compound & system & functional & remark & result \\
\hline
aqueous complexation reaction Ru(C2H3O2)2(H2O)4⁺ + C2H3O2⁻ = Ru(C2H3O2)3(H2O)3⁰ + H2O & ligand, in any protonation state: acetate & LC-ωPBE-D3(BJ)/SMD//B3LYP-D4 with no outer waters & the same calculation in ωB97M-V/SMD missed its lab check; the method's mean absolute error on like measurements is 10.4 log units & log₁₀ K_bind (25 °C) 10.7 \\
the aqueous equilibrium [Co(H2O)6]³⁺ + Br⁻ ⇌ [CoBr(H2O)5]²⁺ + H2O & - & ωB97M-V/C-PCM//B3LYP-D4 with no outer waters & the same calculation in ωB97M-V/SMD missed its lab check; a species may have a lower form & log₁₀ K_bind (25 °C) 16.3 \\
ligand substitution reaction [Ti(H2O)6]³⁺ + NH2OH → [Ti(NH2OH)(H2O)5]³⁺ + H2O in water & ligand, in any protonation state: hydroxylamine & PBE0-D3(BJ)/SMD//B3LYP-D4 with no outer waters & the same calculation in ωB97M-V/SMD missed its lab check; the method's mean absolute error on like measurements is 10.0 log units & log₁₀ K_bind (25 °C) 7.4 \\
the aqueous equilibrium [Ce(H2O)8]³⁺ + C2O4²⁻ ⇌ [Ce(C2O4)(H2O)7]⁺ + H2O & ligand, in any protonation state: oxalate & LC-ωPBE-D3(BJ)/SMD//B3LYP-D4 with no outer waters & the same calculation in ωB97M-V/SMD missed its lab check; the method's mean absolute error on like measurements is 10.4 log units & log₁₀ K_bind (25 °C) 13.0 \\
aqueous complexation reaction Fe(C2H3O2)(H2O)5⁺ + C2H3O2⁻ = Fe(C2H3O2)2(H2O)4⁰ + H2O & ligand, in any protonation state: acetate & LC-ωPBE-D3(BJ)/SMD//B3LYP-D4 with no outer waters & the same calculation in ωB97M-V/SMD missed its lab check; the method's mean absolute error on like measurements is 10.4 log units & log₁₀ K_bind (25 °C) 5.3 \\
reaction of [Mn(H2O)6]³⁺ with C2H4NO2⁻ in water to give [Mn(C2H5NO2)(OH)(H2O)4]²⁺ and H2O & ligand, in any protonation state: glycinate & PBE0-D3(BJ)/SMD//B3LYP-D4 with 12 explicit outer waters & the same calculation in ωB97M-V/SMD missed its lab check; the method's mean absolute error on like measurements is 3.3 log units & log₁₀ K_bind (25 °C) 13.1 \\
conversion of [Ba(H2O)9]²⁺ to [BaF(H2O)7]⁺ in water by uptake of one F⁻ ion and loss of 2 H2O & - & ωB97M-V/C-PCM//B3LYP-D4 with no outer waters & the same calculation in ωB97M-V/SMD missed its lab check & log₁₀ K_bind (25 °C) 8.1 \\
the aqueous equilibrium [Mn(C3H2O4)(H2O)4] + C3H2O4²⁻ ⇌ [Mn(C3H2O4)2(H2O)2]²⁻ + 2 H2O & ligand, in any protonation state: malonate & ωB97M-V/SMD//B3LYP-D4 with 12 explicit outer waters & this method missed its lab check; the method's mean absolute error on like measurements is 2.5 log units & log₁₀ K_bind (25 °C) 1.9; standard Gibbs energy of reaction (Δ_rG°) at 25 °C -10.7 kJ/mol \\
aqueous 1:1 reaction of [Mo(H2O)6]³⁺ with the HPO4²⁻ anion yielding [Mo(HPO4)(H2O)5]⁺ plus H2O & ligand, in any protonation state: phosphate & r²SCAN-D4/SMD//B3LYP-D4 with 12 explicit outer waters & the same calculation in ωB97M-V/SMD missed its lab check; the method's mean absolute error on like measurements is 2.9 log units & log₁₀ K_bind (25 °C) 6.5 \\
displacement of 3 H2O from [CuBr(H2O)3] by Br⁻ to yield [CuBr2]⁻ in water & - & r²SCAN-D4/SMD//B3LYP-D4 with no outer waters & the same calculation in ωB97M-V/SMD missed its lab check; the method's mean absolute error on like measurements is 10.1 log units & log₁₀ K_bind (25 °C) 12.5 \\
the aqueous equilibrium [Ir(H2O)6]³⁺ + C2O4²⁻ ⇌ [Ir(C2O4)(H2O)4]⁺ + 2 H2O & ligand, in any protonation state: oxalate & PBE0-D3(BJ)/SMD//B3LYP-D4 with no outer waters & the same calculation in ωB97M-V/SMD missed its lab check; the method's mean absolute error on like measurements is 10.0 log units & log₁₀ K_bind (25 °C) 27.1 \\
ligand substitution [Ge(H2O)4]²⁺ + H2PO4⁻ ⇄ [Ge(H2PO4)(H2O)3]⁺ + H2O in aqueous medium & ligand, in any protonation state: phosphate & ωB97M-V/C-PCM//B3LYP-D4 with no outer waters & the same calculation in ωB97M-V/SMD missed its lab check & log₁₀ K_bind (25 °C) 19.8 \\
reaction of [V(H2O)6]³⁺ with NO3⁻ in water to give [V(NO3)(H2O)5]²⁺ and H2O & ligand, in any protonation state: nitrate & ωB97M-V/SMD//B3LYP-D4 with no outer waters & this method missed its lab check; the method's mean absolute error on like measurements is 9.3 log units & log₁₀ K_bind (25 °C) 4.6; standard Gibbs energy of reaction (Δ_rG°) at 25 °C -26.1 kJ/mol \\
aqueous equilibrium [Cu(CN)2(H2O)2]⁻ + CN⁻ ⇌ [Cu(CN)3]²⁻ + 2 H2O & ligand, in any protonation state: cyanide & PBE0-D3(BJ)/SMD//B3LYP-D4 with 12 explicit outer waters & the same calculation in ωB97M-V/SMD missed its lab check; the method's mean absolute error on like measurements is 3.3 log units & log₁₀ K_bind (25 °C) 5.4 \\
aqueous-phase process [Mn(H2O)6]²⁺ + C10H12N2O8⁴⁻ → [Mn(C10H12N2O8)(H2O)]²⁻ + 5 H2O & ligand, in any protonation state: ethylenediaminetetraacetate & ωB97M-V/SMD//B3LYP-D4 with 12 explicit outer waters & this method missed its lab check; the method's mean absolute error on like measurements is 2.5 log units & log₁₀ K_bind (25 °C) 29.8; standard Gibbs energy of reaction (Δ_rG°) at 25 °C -170.3 kJ/mol \\
the aqueous equilibrium [Co(NH2OH)2(H2O)4]²⁺ + NH2OH ⇌ [Co(NH2OH)3(H2O)3]²⁺ + H2O & ligand, in any protonation state: hydroxylamine & ωB97M-V/SMD//B3LYP-D4 with no outer waters & this method missed its lab check; the method's mean absolute error on like measurements is 9.3 log units & log₁₀ K_bind (25 °C) 1.8; standard Gibbs energy of reaction (Δ_rG°) at 25 °C -10.4 kJ/mol \\
binding of the C5H7O2⁻ anion to [Ce(C5H7O2)(H2O)7]²⁺ yielding [Ce(C5H7O2)2(H2O)4]⁺ + 3 H2O in water & ligand, in any protonation state: acetylacetonate & LC-ωPBE-D3(BJ)/SMD//B3LYP-D4 with no outer waters & the same calculation in ωB97M-V/SMD missed its lab check; the method's mean absolute error on like measurements is 10.4 log units & log₁₀ K_bind (25 °C) 12.5 \\
[Cd(C3H4N2)(H2O)5]^2+ + C3H4N2 <=> [Cd(C3H4N2)2(H2O)4]^2+ + H2O (aqueous) & ligand, in any protonation state: pyrazole & ωB97M-V/C-PCM//B3LYP-D4 with no outer waters & the same calculation in ωB97M-V/SMD missed its lab check & log₁₀ K_bind (25 °C) 2.9 \\
aqueous 1:1 reaction of [Ce(H2O)8]³⁺ with the CO3²⁻ anion yielding [Ce(CO3)(H2O)7]⁺ plus H2O & ligand, in any protonation state: carbonate & PBE0-D3(BJ)/SMD//B3LYP-D4 with 12 explicit outer waters & the same calculation in ωB97M-V/SMD missed its lab check; the method's mean absolute error on like measurements is 3.3 log units & log₁₀ K_bind (25 °C) 10.0 \\
the aqueous equilibrium [Au(C3H3O4)(OH)(H2O)2]⁺ + C3H2O4²⁻ ⇌ [Au(C3H2O4)2]⁻ + 3 H2O & ligand, in any protonation state: malonate & ωB97M-V/C-PCM//B3LYP-D4 with no outer waters & the same calculation in ωB97M-V/SMD missed its lab check & log₁₀ K_bind (25 °C) 38.9 \\
the aqueous equilibrium [Pt(H2O)4]²⁺ + C10H12N2O8⁴⁻ ⇌ [Pt(C10H12N2O8)]²⁻ + 4 H2O & ligand, in any protonation state: ethylenediaminetetraacetate & r²SCAN-D4/SMD//B3LYP-D4 with no outer waters & the same calculation in ωB97M-V/SMD missed its lab check; the method's mean absolute error on like measurements is 10.1 log units & log₁₀ K_bind (25 °C) 62.1 \\
ligand substitution reaction [In(C6H5N3)(H2O)5]³⁺ + C6H5N3 → [In(C6H5N3)2(H2O)4]³⁺ + H2O in water & ligand, in any protonation state: benzotriazole & ωB97M-V/SMD//B3LYP-D4 with no outer waters & this method missed its lab check; the method's mean absolute error on like measurements is 9.3 log units & log₁₀ K_bind (25 °C) 1.3; standard Gibbs energy of reaction (Δ_rG°) at 25 °C -7.4 kJ/mol \\
formation of [Ce(C2H4O7P2)(H2O)4]⁻ and 4 H2O from aqueous [Ce(H2O)8]³⁺ and C2H4O7P2⁴⁻ & ligand, in any protonation state: 1-hydroxyethane-1,1-diphosphonate & r²SCAN-D4/SMD//B3LYP-D4 with no outer waters & the same calculation in ωB97M-V/SMD missed its lab check; the method's mean absolute error on like measurements is 10.1 log units; Ce's f orbital was held fixed, which can move it by several kJ/mol & log₁₀ K_bind (25 °C) 33.3 \\
binding of the C2H4NO2⁻ anion to [Au(C2H5NO2)(OH)(H2O)2]²⁺ yielding [Au(C2H4NO2)2]⁺ + 3 H2O in water & ligand, in any protonation state: glycinate & ωB97M-V/C-PCM//B3LYP-D4 with no outer waters & the same calculation in ωB97M-V/SMD missed its lab check & log₁₀ K_bind (25 °C) 44.6 \\
conversion of [Ba(H2O)9]²⁺ to dissolved [Ba(C4H4O6)(H2O)6] in water with uptake of one C4H4O6²⁻ and loss of 3 H2O & ligand, in any protonation state: L-tartrate & ωB97M-V/SMD//B3LYP-D4 with no outer waters & this method missed its lab check; the method's mean absolute error on like measurements is 9.3 log units & log₁₀ K_bind (25 °C) 4.8; standard Gibbs energy of reaction (Δ_rG°) at 25 °C -27.5 kJ/mol \\
the aqueous equilibrium [RhCl3(H2O)3] + Cl⁻ ⇌ [RhCl4(H2O)2]⁻ + H2O & - & ωB97M-V/SMD//B3LYP-D4 with 12 explicit outer waters & this method missed its lab check; the method's mean absolute error on like measurements is 2.5 log units & log₁₀ K_bind (25 °C) -2.4; standard Gibbs energy of reaction (Δ_rG°) at 25 °C 13.6 kJ/mol \\
the aqueous equilibrium [Cd(H2PO4)(H2O)5]⁺ + H2PO4⁻ ⇌ [Cd(H2PO4)2(H2O)4] + H2O & ligand, in any protonation state: phosphate & ωB97M-V/C-PCM//B3LYP-D4 with no outer waters & the same calculation in ωB97M-V/SMD missed its lab check & log₁₀ K_bind (25 °C) 10.3 \\
[Ag(NO3)(H2O)3](aq) + NO3⁻(aq) ⇌ [Ag(NO3)2(H2O)2]⁻(aq) + H2O & ligand, in any protonation state: nitrate & ωB97M-V/SMD//B3LYP-D4 with no outer waters & this method missed its lab check; the method's mean absolute error on like measurements is 9.3 log units & log₁₀ K_bind (25 °C) -1.1; standard Gibbs energy of reaction (Δ_rG°) at 25 °C 6.2 kJ/mol \\
association equilibrium [Ru(C6H4O2)2(H2O)2]⁻ + C6H4O2²⁻ ⇌ [Ru(C6H4O2)3]³⁻ + 2 H2O in water & ligand, in any protonation state: catecholate & r²SCAN-D4/SMD//B3LYP-D4 with 12 explicit outer waters & the same calculation in ωB97M-V/SMD missed its lab check; the method's mean absolute error on like measurements is 2.9 log units & log₁₀ K_bind (25 °C) 5.0 \\
ligand-exchange equilibrium [Ru(C2H8N2)(H2O)4]²⁺ + C2H8N2 ⇌ [Ru(C2H8N2)2(H2O)2]²⁺ + 2 H2O in water & ligand, in any protonation state: ethylenediamine & ωB97M-V/SMD//B3LYP-D4 with 12 explicit outer waters plus a DLPNO-CCSD(T) correction found without them & the same calculation in ωB97M-V/SMD missed its lab check; the method's mean absolute error on like measurements is 2.3 log units; a structure keeps a stray imaginary mode & log₁₀ K_bind (25 °C) 19.5 \\
complexation reaction [Ir(H2O)6]³⁺ + C2H8N2 = [Ir(C2H8N2)(H2O)4]³⁺ + 2 H2O in water & ligand, in any protonation state: ethylenediamine & ωB97M-V/C-PCM//B3LYP-D4 with no outer waters & the same calculation in ωB97M-V/SMD missed its lab check & log₁₀ K_bind (25 °C) 39.7 \\
inner-sphere complexation of [GaI(H2O)5]²⁺ with I⁻ in water to give [GaI2(H2O)4]⁺ and H2O & - & r²SCAN-D4/SMD//B3LYP-D4 with 12 explicit outer waters & the same calculation in ωB97M-V/SMD missed its lab check; the method's mean absolute error on like measurements is 2.9 log units & log₁₀ K_bind (25 °C) -5.1 \\